Compound & Space group & System & Theory & Remark & Result \\
\hline
SmNb$_{3}$O$_{9}$ & Pna2$_{1}$ & - & r²SCAN & - & bulk modulus 179 GPa \\
CsScWO$_{3}$F$_{4}$ & P1 & - & HSE & - & calculated band gap 4.64 eV \\
(010) Th$_{2}$Co$_{2}$In surface & Cmmm & - & RPBE & on the Th side of (010), next to Co and Th & barrier to splitting adsorbed N2 in RPBE 0.64 eV; barrier to splitting gaseous N2 in RPBE 0.25 eV; energy of N2's fragments side by side in RPBE -2.34 eV \\
(331) YPd$_{6}$Sn surface & Fm$\bar{3}$m & - & GGA-PBEsol & - & surface energy 1.67 J/m2 \\
La4IrCu2Si3HBr & P3m1 & - & r²SCAN & - & magnetic moment 0.00 μB/atom \\
CdBeSeS & Cc & - & r²SCAN+rVV10 & - & volume 20.3 Å³/atom \\
RbNaSr$_{2}$Ir$_{6}$Si$_{6}$ & P4mm & - & r²SCAN+rVV10 & - & formation energy -0.76 eV/atom \\
Li$_{12}$Pt$_{9}$Al$_{26}$Si & P$\bar{3}$m1 & interstitial H (H$_{i}$) & BEEF-vdW & - & binding energy of one added H atom -1.02 eV; volume that one added H atom takes up 7.3 Å³; change of the cell's net moment with one H atom added 0.00 μB \\